First-principles data

With r²SCAN+rVV10, we obtain for the reaction O-Hf(NEtMe)3* → O-HfH(NEtMe)2* + MeN=CHMe (β-hydride elimination; following O-H* + Hf(NEtMe)4 → O-Hf(NEtMe)3* + HNEtMe; the grafted Hf is bonded to two O of the surface) on hydroxylated monoclinic HfO2(-111), with 2.3 terminal OH and 2.3 bridging OH per nm² (1.31 nm² cell) a Hf-H distance at the transition state (a bond that the reaction forms) of 1.97 Å, a C-H distance at the transition state (a bond that the reaction breaks) of 2.27 Å, a Hf-N distance at the transition state (a bond that the reaction breaks) of 2.40 Å and a lower bound on the transition state's imaginary frequency of 247 cm-1.